DD-PBE0 on HSE06 geometries run on magnesium oxide (MgO), iron replacing magnesium (Fe_Mg), charge 0, spin 2, about C2h symmetry, nucleus: Mg with 6 O at 2.06 to 2.11 Å, 4.21 Å from the atom with the most spin, mean of 4 alike (remark: the isotropic part lacks core polarization) finished: A_iso(²⁵Mg) = -0.42 MHz, anisotropic ²⁵Mg hyperfine coupling constant b (A∥ = a + 2b) = -0.09 MHz